{"compound": "gas-phase ion-pair formation e⁻ + Ga(MeCp)Me2 → Ga(MeCp)Me⁺ + CH3⁻ + e⁻", "method": "r2SCAN-D4//ωB97X-D3(BJ)", "remark": "not checked against measurements", "E_th (thermochemical, 0 K) [eV]": 8.38}
{"compound": "production of NH2⁻ plus B(NH2)2 by dissociative attachment of a free electron to vapor-phase B(NH2)3", "method": "r2SCAN-D4//ωB97X-D3(BJ)", "remark": "not checked against measurements", "E_th (thermochemical, 0 K) [eV]": 4.48}
{"compound": "e + SnOBr2 → O + SnBr2+ + 2e (dissociative ionization, gas phase)", "method": "r2SCAN-D4//ωB97X-D3(BJ)", "remark": "not checked against measurements", "E_th (thermochemical, 0 K) [eV]": 11.91}
{"compound": "the gas-phase dissociative electron attachment e⁻ + GaCl2(dmp) → GaCl(dmp)⁻ + Cl", "system": "dmp: 3-dimethylaminopropyl", "method": "r2SCAN-D4//ωB97X-D3(BJ)", "remark": "not checked against measurements", "E_th (thermochemical, 0 K) [eV]": 3.43}
{"compound": "the gas-phase dissociative electron attachment e⁻ + HfCl3(OPh) → HfCl3 + OPh⁻", "method": "r2SCAN-D4//ωB97X-D3(BJ)", "remark": "not checked against measurements", "E_th (thermochemical, 0 K) [eV]": 2.29}
{"compound": "gas-phase dissociative ionization e⁻ + Si(OtBu)3 → Si(OtBu)2⁺ + OtBu + 2 e⁻", "method": "ωB97M-V//ωB97X-D3(BJ)", "remark": "not checked against measurements", "E_th (thermochemical, 0 K) [eV]": 10.77}
{"compound": "gas-phase dissociative ionization e⁻ + GaCl2(NHtBu) → GaCl2⁺ + NHtBu + 2 e⁻", "method": "r2SCAN-D4//ωB97X-D3(BJ)", "remark": "not checked against measurements", "E_th (thermochemical, 0 K) [eV]": 11.48}
{"compound": "gas-phase dissociative ionization e⁻ + BEtCl2 → BEtCl⁺ + Cl + 2 e⁻", "method": "CCSD(T)//ωB97X-D3(BJ)", "remark": "not checked against measurements", "E_th (thermochemical, 0 K) [eV]": 11.79}
{"compound": "B(SiH3)2⁻ + SiH3 channel of dissociative attachment to B(SiH3)3 in the gas phase", "method": "r2SCAN-D4//ωB97X-D3(BJ)", "remark": "not checked against measurements", "E_th (thermochemical, 0 K) [eV]": 1.46}
{"compound": "gas-phase dissociative electron attachment e⁻ + TiCp2Cl → TiCpCl + Cp⁻", "method": "B2GP-PLYP-D3(BJ)//ωB97X-D3(BJ)", "remark": "not checked against measurements", "E_th (thermochemical, 0 K) [eV]": 1.98}
{"compound": "gas-phase dissociative ionization e⁻ + SnCl4(NCMe) → SnCl4⁺ + MeCN + 2 e⁻", "system": "NCMe: acetonitrile", "method": "ωB97M-V//ωB97X-D3(BJ)", "remark": "not checked against measurements", "E_th (thermochemical, 0 K) [eV]": 11.56}
{"compound": "dissociative (e,2e) reaction of gas-phase GeCl3(NSi2H6) leading to neutral GeCl2(NSi2H6) and the Cl⁺ ion", "method": "r2SCAN-D4//ωB97X-D3(BJ)", "remark": "not checked against measurements", "E_th (thermochemical, 0 K) [eV]": 16.81}
{"compound": "the gas-phase dissociative ionization e⁻ + TiF4(C2H4) → TiF3(C2H4)⁺ + F + 2 e⁻", "method": "ωB97M-V//ωB97X-D3(BJ)", "remark": "not checked against measurements", "E_th (thermochemical, 0 K) [eV]": 13.08}
{"compound": "reaction SiF2(g) + e⁻ → SiF(g) + F⁻(g)", "method": "CCSD(T)//ωB97X-D3(BJ)", "remark": "not checked against measurements", "E_th (thermochemical, 0 K) [eV]": 3.28}
{"compound": "gas-phase dissociative ionization e⁻ + SnCl3(OiPr) → SnCl3⁺ + OiPr + 2 e⁻", "method": "B2GP-PLYP-D3(BJ)//ωB97X-D3(BJ)", "remark": "not checked against measurements", "E_th (thermochemical, 0 K) [eV]": 11.90}
{"compound": "gas-phase dissociative ionization e⁻ + CuCp(NMe3) → CuCp⁺ + NMe3 + 2 e⁻", "method": "ωB97M-V//ωB97X-D3(BJ)", "remark": "not checked against measurements", "E_th (thermochemical, 0 K) [eV]": 9.03}
{"compound": "dissociative electron ionisation of isolated GeH3(NCO) (products: GeH3, NCO⁺, 2 e⁻)", "method": "B2GP-PLYP-D3(BJ)//ωB97X-D3(BJ)", "remark": "not checked against measurements", "E_th (thermochemical, 0 K) [eV]": 16.02}
{"compound": "gas-phase dissociative ionization e⁻ + MoCp2H → MoCpH⁺ + Cp + 2 e⁻", "method": "B2GP-PLYP-D3(BJ)//ωB97X-D3(BJ)", "remark": "not checked against measurements", "E_th (thermochemical, 0 K) [eV]": 11.59}
{"compound": "the gas-phase dissociative electron attachment e⁻ + IF4 → IF3⁻ + F", "method": "PBE0-D3(BJ)//ωB97X-D3(BJ)", "remark": "not checked against measurements", "E_th (thermochemical, 0 K) [eV]": -0.81}
{"compound": "gas-phase dissociative ionization e⁻ + Zn(EtCp) → Zn⁺ + EtCp + 2 e⁻", "method": "B2GP-PLYP-D3(BJ)//ωB97X-D3(BJ)", "remark": "not checked against measurements", "E_th (thermochemical, 0 K) [eV]": 9.93}
{"compound": "gas-phase dissociative electron attachment e⁻ + SnMe3(OSiH3) → SnMe3⁻ + SiH3O", "method": "B2GP-PLYP-D3(BJ)//ωB97X-D3(BJ)", "remark": "not checked against measurements", "E_th (thermochemical, 0 K) [eV]": 2.91}
{"compound": "e + VI2 → I + VI+ + 2e (dissociative ionization, gas phase)", "method": "CCSD(T)//ωB97X-D3(BJ)", "remark": "not checked against measurements; includes a large, rough spin-orbit shift", "E_th (thermochemical, 0 K) [eV]": 10.57}
{"compound": "the gas-phase dissociative ionization e⁻ + TiF2(OH)2 → TiF(OH)2⁺ + F + 2 e⁻", "method": "r2SCAN-D4//ωB97X-D3(BJ)", "remark": "not checked against measurements", "E_th (thermochemical, 0 K) [eV]": 13.73}
{"compound": "electron-induced dipolar dissociation of gaseous As(NH2)2 into As(NH2)⁺ and NH2⁻", "method": "r2SCAN-D4//ωB97X-D3(BJ)", "remark": "not checked against measurements", "E_th (thermochemical, 0 K) [eV]": 9.77}